First-principles data

compound & symmetry & method & result \\
\hline
CsCuO & P-3m1 & r²SCAN+U & ρ$_{calc}$ 4.77 g/cm^3; energy relative to competing phases 61 meV/atom \\
PbFCl-type ClOTb & - & r²SCAN & modulus of rigidity (G) 41 GPa; Young's modulus (Y) 105 GPa \\
Hf$_{3}$Ni$_{3}$Sb$_{4}$ & I-43d & HSEsol & total magnetic moment per atom 0.00 μ_B/atom \\
Li2Pb2Te3 & R-3m & r²SCAN+rVV10 & computed direct band gap 1.52 eV \\
BeFeGeO$_{4}$ & R3 & r²SCAN+U & heat of formation -2.10 eV per atom \\
TiGeO4 & P2/c & HSE & total magnetic moment per atom 0.00 μ_B/atom \\
N$_{3}$NbO$_{2}$ScTa & Cmc2$_{1}$ & r²SCAN & total magnetic moment per atom 0.00 μ_B/atom \\
Ba$_{7}$Cd$_{2}$Hf$_{4}$O$_{21}$Zn$_{4}$ & I-4m2 & r²SCAN & modulus of rigidity (G) 36 GPa; Young's modulus (Y) 95 GPa \\